Simulation summary

Bi2SnTe4, sheet by DFT-r2SCAN → electron affinity (EA) 4.3 eV